First-principles data

harmonic transition-state theory on RPBE//rev-vdW-DF2 run on hydrogen transfer from adsorbed SiH3Cl to the Si-terminated (10-11) surface of hexagonal MoSi2 to form adsorbed SiH2Cl (remark: a pose with a barely broken bond is lower; the saddle is mainly another motion than the bond's breaking; further bonds break past the saddle) finished: log10 of the site-normalized backward rate constant in s⁻¹ at unit coverages, 300 °C = 5.2
PBE0-D3(BJ)/SMD//B3LYP-D4 run on aqueous cleavage of the Si-Si bond of Si(OH)-Si at a corner of a ten-atom cage cut from silicon and capped with H, as on a (111) face (a cluster model of silicon) by HF, explicit solvation by 3 further H2O, 1 mol dm⁻³ etchant, by an associative mechanism (remark: this method missed its lab check; rough, as its top isn't a saddle) finished: maximum Gibbs energy rise from the reactants or any minimum to a later transition state at 25 °C = 92.7 kJ mol⁻¹, log10 of the reaction rate per bond in 1/s from the Eyring equation at 25 °C with 1 M etchant = -3.5
r²SCAN run on zirconia (P42/nmc), tetragonal structure, in tension along [001], other stresses relaxed (remark: past the first instability in r2SCAN) finished: bond distance r_Zr–O (bond with the largest elongation, ε_tensile = 5%) = 2.496 Å, bond distance r_Zr–O (bond with the largest elongation, ε_tensile = 7.5%) = 2.548 Å, bond distance r_Zr–O (bond with the largest elongation, ε_tensile = 10%) = 2.600 Å, bond distance r_Zr–O (bond with the largest elongation, ε_tensile = 12.5%) = 2.652 Å, bond distance r_Zr–O (bond with the largest elongation, ε_tensile = 15%) = 2.706 Å, bond distance r_Zr–O (bond with the largest elongation, ε_tensile = 17.5%) = 2.759 Å
harmonic transition-state theory on RPBE//rev-vdW-DF2 run on F-transfer step from adsorbed SiH2F2 to the Ru(0001) surface, SiH2F2* → SiH2F* + F* (remark: the path may rise further; it probably has a faster way to split; only an estimate, as no saddle converged; a reactant or product has no intact minimum) finished: log10 of the site-normalized backward rate constant in s⁻¹ at unit coverages, 300 °C = 4.7
scalar-relativistic r2SCAN run on isolated neutral Ru–Lu atom pair, spin-polarized (unrestricted), lowest state found finished: number of spin-up minus spin-down electrons with the atoms 0.8 Å apart = 1, number of spin-up minus spin-down electrons with the atoms 0.9 Å apart = 1, number of spin-up minus spin-down electrons with the atoms 1 Å apart = 1, number of spin-up minus spin-down electrons with the atoms 1.1 Å apart = 1, number of spin-up minus spin-down electrons with the atoms 1.2 Å apart = 1, number of spin-up minus spin-down electrons with the atoms 1.3 Å apart = 1
r2SCAN+rVV10 run on fluorinated α-Al2O3(0001), θ(F) = 15.3 nm⁻², reaction Al* + 3 F* + Hacnac(g) → Al vacancy + AlF2(acnac)(g) + HF(g) (acnac = 4-iminopent-2-en-2-olate) at a top Al atom (originally bonded to 3 O and 3 F), 1.37 nm² slab cell (remark: this method missed its lab check on which materials etch) finished: overall reaction energy, normalised to the number of atoms removed = 3.78 eV
LDA run on Mg/Zr co-substituted wurtzite AlN with cation-site fractions of 16.7% Mg and 16.7% Zr, film orientation (0001), +1% biaxial strain, single quasi-random Al32Mg8Zr8N48 supercell, mono-domain (remark: not checked against measurements) finished: piezoelectric tensor element e33 = 2.99 C/m², piezoelectric tensor element e31 = -0.75 C/m², piezoelectric tensor element e15 = -0.27 C/m², effective piezoelectric stress coefficient e31,f of a clamped film = -2.74 C/m²
HSE06-D3(BJ)//r2SCAN+rVV10 run on α-cristobalite SiO2(101) with 4.9 single silanols per nm², etch step (*O)3Si(NH2) + HF(g) + H2O(g) → (*O)2SiF(NH2) + *OH + H2O(g) (HF breaking the Si-O back bond, with H2O as the proton's relay), 1.63 nm² cell (remark: r2SCAN+rVV10 missed its lab check on barriers) finished: activation energy Ea with respect to the adsorbed reactant state = 1.17 eV, transition-state energy relative to the separated reactants = -0.10 eV, Ea,rev (from adsorbed products) = 0.08 eV
r2SCAN+rVV10 run on one Li atom on defect-free freestanding single-layer 1H-WSe2 (remark: not checked against measurements) finished: penetration barrier through the sheet from the landing site = 2.95 eV
ωB97M-V//ωB97X-D3(BJ) run on gas-phase dissociative electron attachment e⁻ + RuCp(dmpd) → Ru(dmpd)⁻ + Cp, dmpd: 2,4-dimethylpentadienyl (remark: not checked against measurements) finished: thermodynamic threshold (T = 0 K) = 4.87 eV
ωB97X-D3(BJ) run on transition state of the gas-phase reaction HfCpCl3 + SiH3OH → Hf(OSiH3)Cl3 + CpH, singlet path; second reactant: a molecular model of a lone silanol, in its smallest model; surface modeled: silica finished: interatomic distance R(Hf-C) of the cleaving bond = 2.55 Å, Hf-C Mayer bond order (breaking bond) = 0.78, interatomic distance R(H-O) of the cleaving bond = 1.29 Å, H-O Mayer bond order (breaking bond) = 0.33, r_Hf–O (forming bond) = 2.07 Å, Mayer bond order (MBO) of the Hf–O bond being formed = 0.65
r2SCAN-D4/SMD//B3LYP-D4 with no outer waters run on the aqueous conversion of [Ti(OH)(H2O)5]³⁺ (octahedral, singlet) to [Ti(OH)(H2O)6]³⁺ (pentagonal bipyramidal, singlet), balanced by liquid water (remark: not checked against measurements) finished: standard Gibbs energy difference (products − reactants) at 25 °C = 8.9 kJ mol⁻¹
rev-vdW-DF2 run on the reaction Co(CO)2* → Co(CO)* + CO* on Co/Si-terminated CoSi2(110) (remark: this method missed its lab check; no saddle was found on the path) finished: E_max(proposed path) − E(adsorbed reactant) = 0.12 eV
HSE06 (relaxed in HSE06) run on H interstitial in amorphous In-Ga-Zn-O (In:Ga:Zn = 1:1:2), model 7 (162 atoms/cell), Fermi level at EC, reservoir ½H2 (remark: a learned potential made the glass; not checked against measurements) finished: ΔEf(q = -1) at the lowest-energy site, with q = -1 limited to the hydride = 0.51 eV
r2SCAN on HSE06 geometries run on silicon, arsenic–vacancy pair (As_Si–V_Si), charge 0, spin 1/2, about Cs symmetry, nucleus: Si with 4 Si at 2.36 Å, 5.91 Å from the atom with the most spin (remark: the isotropic part lacks core polarization) finished: isotropic HFCC of ²⁹Si = -13.1 MHz, anisotropic ²⁹Si hyperfine constant b (A∥ = a + 2b) = -1.93 MHz
r2SCAN ΔSCF on r2SCAN+rVV10 geometries run on clean NiAl(110), surface Al atom (bonded to 6 Ni and 4 Al, and to F of the adsorbate; 0.1 Å above the adsorbate-free surface's top heavy atom; one of 2 alike) beside reacted XeF2 (split into Xe (with no bond to the surface) and 2 × F (on Al)), areal coverage of 1.08 per square nanometer (remark: its lab check passed, but had no case like this; other products may be lower) finished: Al 2p3/2 chemical shift referenced to the substrate's own Al 2p3/2 line = 0.51 eV, ΔBE_initial(Al 2p3/2) vs. substrate peak = 0.68 eV, ΔBE_final(Al 2p3/2) vs. substrate peak = -0.17 eV
GGA-PBEsol run on Gd-doped wurtzite AlN with Gd on 33.3% of cation sites, (0001)-oriented film at +3% biaxial strain, single Al32Gd16N48 special quasirandom structure (remark: the same calculation in r2SCAN+rVV10 missed its lab check) finished: ε∞ (E ⊥ c) = 5.97, ε∞ (E ∥ c) = 6.08
GGA-PBEsol run on tetragonal (P42/nmc) ZrO2 with Mn on 6.25% of the cation sites and compensating vacancies on 3.12% of the O sites, stress-free, one quasi-random Zr30Mn2O62 cell (remark: the same calculation in r2SCAN+rVV10 missed its lab check) finished: mean static relative permittivity at constant strain = 44.8, smallest principal static relative permittivity, strain-clamped = 22.3, intermediate principal clamped static permittivity ε^S = 53.0, highest principal static relative permittivity at constant strain = 59.1
LDA on r2SCAN+rVV10 geometries run on free-standing (101) slab of tetragonal (P42/nmc) HfO2 with 6 cation layers, indexed on a 3.6 × 3.6 × 5.2 Å cell, bare, doped with 1 Nb for Hf and 1 N for O per 45 Å² cell, dopants in the second cation layer (remark: the same calculation in r2SCAN+rVV10 missed its lab check; the doped film is only metastable; the doped film is only metastable with the dopants in the middle) finished: segregation energy from the film's middle (negative if favorable) = -0.097 eV per Nb
HSE06 on r2SCAN+rVV10 geometries run on wurtzite AlN with La on 8.33% of the cation sites, with the dopants confined to every second basal plane, stress-free, Al44La4N48 cell, lowest unconstrained path found for polarization reversal in 48 formula units (remark: not checked against measurements) finished: ferroelectric switching energy barrier = 71.2 meV per formula unit
rev-vdW-DF2 run on CH3CHCH2 on the Si-terminated (021) facet of TiSi2 in the C49 structure (axis convention a < c < b) finished: ΔZPE of adsorption = 0.03 eV, q_Bader(ads) = -1.14 e, work-function difference between the surface with and without the adsorbate, one adsorbate per 1.36 nm² = -0.44 eV, largest harmonic frequency of the adsorbed species = 2996 cm^-1
optB88-vdW//rev-vdW-DF2 run on reaction Rh(acac)2* + H* → Rh(acac)* + Hacac* on Si-terminated MnP-type RhSi(011) (axes b < a < c), Hacac: acetylacetone (enol), acac: acetylacetonate (remark: the same calculation in rev-vdW-DF2 missed its lab check) finished: energy barrier measured from the isolated adsorbed reactants = 1.38 eV
r²SCAN run on one added water molecule (whole or as two hydroxyls) in amorphous In-Zn oxide (In:Zn = 1:2) (remark: a learned potential made the glass; not checked against measurements, and a related check on crystals missed) finished: standard deviation over sites beside voids of the energy as two hydroxyls less that as the whole molecule = 0.39 eV
r2SCAN+rVV10 run on bare (111)-oriented copper surface, Cl atom (bonded to 3 Cu of the surface) of the adsorbed product of the step HfCl4 → HfCl3* + Cl*, areal coverage of 1.14 per square nanometer (remark: the product may have lower forms) finished: closest Cl–Cu contact distance to the surface = 2.35 Å, longest Cl–Cu bond length to the surface = 2.36 Å, height h above the top non-H atom of the adsorbate-free slab = 1.9 Å